DFT results

## slab model of the orthorhombic Pca21 HfO2 (101) surface (free-standing, 4 cation layers), polar axis c, bare
PBEsol on r2SCAN+rVV10 geometries results
remark: not checked against measurements; it may have no barrier to the lower form; only metastable
vacuum level at the polarization's positive face minus that at its negative face: -1.05 eV

## HZO (No. 7), Vac_O–La_Zr, on the O site with 1 Hf + 2 Zr neighbours at a mean 2.11 Å, net spin 1 μB at charge +2 and 0 μB at charge +1
HISS results
mass-weighted displacement ΔQ between the charge states (+2/+1): 3.30 amu^½ Å
largest displacement of an atom between the charge states (+2/+1): 0.18 Å

## zinc-blende GaP (F-43m), O on P's site next to Si on Ga's site, charge +1, spin 1/2, about Cs symmetry, nucleus: Si with 1 O at 1.64 Å and 3 P at 2.27 to 2.34 Å, part of the defect, 3.9 Å from the atom with the most spin
DFT-HSE06 results
remark: this charge is never the stable one; the isotropic part lacks core polarization
isotropic ²⁹Si hyperfine coupling a: -11.3 MHz
axial ²⁹Si hyperfine coupling b (A∥ = a + 2b): -2.37 MHz

## clean W(110), surface W atom (bonded to H and 10 W, and to 2 C of the adsorbate; 0.1 Å above the adsorbate-free surface's top heavy atom; one of 2 alike) beside the adsorbed product of the step ZnEt* → Zn* + Et* (earlier: ZnEt2 dissociates at its bond to Et), coverage 0.88 per nm²
r2SCAN on r2SCAN+rVV10 geometries results
remark: the product may have lower forms
Bader charge of W (ground state): 0.26 e
Bader charge of W (with the core hole, counting its charge): -0.32 e
range of the initial-state W 4f7/2 shifts over the like atoms (highest less lowest): 0.09 eV

## alpha-aluminum oxide (No. 167), Co_Al defect, charge +1, spin 1/2, about C3 symmetry, nucleus: O with 1 Co at 1.86 Å and 3 Al at 1.88 to 2.04 Å, 1.86 Å from the atom with the most spin, mean of 3 alike
PBEsol on HSE06 geometries results
isotropic ¹⁷O hyperfine coupling a: -4.15 MHz
axial ¹⁷O hyperfine coupling b (A∥ = a + 2b): -11.8 MHz
quadrupole coupling eQVzz/h of ¹⁷O: -5.13 MHz
net spin on the atom (in its Voronoi cell): 0.054 electrons

## AlN(10-10) with OH and H coadsorbed one per site on all first-layer Al and N atoms respectively, band of the O-H stretch of weakly hydrogen-bonded OH bonded to Al (one mode per cell) at the reacting site after the step O-H* + SiMe3(NMe2) → O-SiMe3* + HNMe2, 0.9 nm² cell
r2SCAN+rVV10 results
remark: the product may have lower forms
mean length of the stretching bonds: 0.961 Å
Cartesian force constant between the bond's two atoms (along the bond): 49.5 eV/Å²
hydrogen-bond length from H to C: 2.34 Å

## cubic carbon (No. 227), Sn_C–B_C, charge 0, spin 1/2, about C3v symmetry, nucleus: C with 3 C at 1.50 to 1.51 Å and 1 Sn at 1.89 Å, 3.16 Å from the atom with the most spin, mean of 3 alike
DFT-HSE06 results
principal ¹³C hyperfine value (smallest in size): 1.21 MHz
principal ¹³C hyperfine value (middle in size): 1.25 MHz
principal ¹³C hyperfine value (largest in size): 13.0 MHz
core-polarization part of the isotropic ¹³C hyperfine coupling: -3.92 MHz

## amorphous 1:2:1 indium-gallium-zinc oxide, O atom (bonded to 2 In, 1 Ga and 1 Zn; 2.73 Å from the defect) at an O vacancy (charge 0; the missing O was bonded to 1 In and 2 Ga; nearest metals Ga at 1.5 Å, Ga at 1.6 Å, In at 2.3 Å, Zn at 2.9 Å and Zn at 2.9 Å)
DFT-r2SCAN results
remark: such values missed their lab check; a learned potential made the glass
quadrupole coupling C_Q of ¹⁷O: 2.50 MHz
field-gradient asymmetry η: 0.58

## pristine RuAl (110) facet, F atom (bonded to Ta; F-Ta 1.87 Å) of intact adsorbed TaF5, coverage 1.00 per nm²
PBEsol ΔSCF on r2SCAN+rVV10 geometries results
remark: not checked against measurements
core-level F 1s binding-energy shift (relative to F bonded to Ta in gaseous TaF5, a mean over 5 such atoms, after adding the adsorbate-free surface's work function): -3.50 eV

## amorphous 10:1:1 indium-gallium-zinc oxide, In atom (bonded to 5 O; 2.45 Å from the defect) at an O vacancy (charge +2; the missing O was bonded to 4 In; nearest metals In at 2.1 Å, In at 2.2 Å, In at 2.5 Å, In at 2.7 Å and In at 3.0 Å)
DFT-r2SCAN results
remark: such values missed their lab check, which had only other elements; a learned potential made the glass; includes a lasting rearrangement of the glass
quadrupole coupling C_Q of ¹¹⁵In: 263 MHz
field-gradient asymmetry η: 0.30

## cubic magnesium oxide (No. 225), Li_Mg–B_Mg, in its lowest form at each charge
DFT-r2SCAN results
remark: the supercell may bias an open shell's anisotropy; not checked against measurements
lowest principal value of the elastic dipole (positive if it expands the crystal) (charge -1, Fermi level at the valence band top): -3.4 eV
middle principal value of the elastic dipole (positive if it expands the crystal) (charge -1, Fermi level at the valence band top): -1.2 eV
highest principal value of the elastic dipole (positive if it expands the crystal) (charge -1, Fermi level at the valence band top): 7.8 eV

## bare bixbyite Y2O3(111), etch step PF3(g) → F (on 3 Y) + PF2 (on 1 O and 1 Y) (PF3 breaking its P-F bond), 1.94 nm² cell
r2SCAN+rVV10 results
remark: not checked against measurements; the adsorbed state is a chemically bound adduct; the path starts from an adduct
adsorption energy before reaction (negative if bound): -1.18 eV

## SiHCl3* → SiHCl2* + Cl* on Br-precovered, Si-terminated tetragonal MoSi2(112) (6.5 Br/nm²), 1.24 nm² cell
RPBE//rev-vdW-DF2 results
remark: the surface itself rearranges; the layer rearranges into a higher form than its reference, and a lower one may exist; the layer has a lower arrangement that the search missed; the barrier may be too high, as the path starts above the reactants' lowest state; counts from the reactant's rearranged layer; the top may be too high, as its layer is in a higher form than the reactant's
reverse activation barrier from the separately adsorbed products: 1.90 eV

## amorphous 2:1:1 indium-gallium-zinc oxide, Zn atom (bonded to 4 O; to 3 O without the defect; 2.40 Å from the defect) at interstitial H (charge -1; as a hydroxyl; nearest metals Zn at 2.4 Å, Zn at 2.4 Å, Ga at 2.8 Å, In at 2.9 Å and Ga at 3.0 Å)
DFT-r2SCAN results
remark: such values missed their lab check; a learned potential made the glass; it may ionize in a larger cell; metals trap two of the electrons, and in HSE06 such forms are almost never as stable as charge +1; the sign means little, as η is near 1
quadrupole coupling C_Q of ⁶⁷Zn: 26.0 MHz
field-gradient asymmetry η: 0.92

## rhombohedral bismuth telluride (No. 166), Gd_Bi defect, with the pure elements as reservoirs
DFT-HSE06 results
remark: the guest's 4f shell is frozen; not checked against measurements
formation energy with Fermi level in mid gap: -3.42 eV
most stable charge with Fermi level in mid gap: 0.00 e
formation energy with Fermi level at valence band top (charge 0): -3.42 eV

## SiMe3Cl adsorbed on bare Ge(111), with adatoms and rest atoms (2×2), coverage 0.60 per nm², intact
ωB97M-V//r2SCAN+rVV10 results
remark: the same calculation in r2SCAN+rVV10 missed its lab check
adsorption energy (negative if bound): -0.55 eV